crystal & case & theory & remark & result \\
\hline
TiC(111)/4H-SiC(0001) contact with interfacial O_C substitution & 0.76×10¹⁴ per cm² & r2SCAN meta-GGA & an idealized interface; this method failed its lab check on Si and Ge & E$_{seg}$ (bulk 4H-SiC → interface) -4.58 eV; interfacial segregation energy relative to bulk TiC 0.62 eV; dopant-induced shift of the electron Schottky barrier 0.00 eV \\
amorphous Be0.8Ta0.2O1.3 on GaN & - & r2SCAN with hybrid band edges & a learned potential made the glass; this method failed a lab check: barrier for electrons & electron tunneling barrier 2.295 eV \\